DFT results

* amorphous InGaZnO4 with a low mass density of 5.53 g cm⁻³, O atom (bonded to 3 In and 1 Zn; 3.71 Å from the defect) at an O vacancy (charge +2; the missing O was bonded to 2 Ga and 3 Zn; nearest metals Zn at 2.1 Å, Ga at 2.2 Å, Zn at 2.4 Å, Zn at 2.4 Å and Ga at 2.8 Å): r2SCAN (remark: such values missed their lab check; a learned potential made the glass; includes a lasting rearrangement of the glass; the sign means little, as η is near 1) ¹⁷O quadrupole coupling constant (C_Q) 3.28 MHz, asymmetry parameter of the nuclear quadrupole interaction 0.92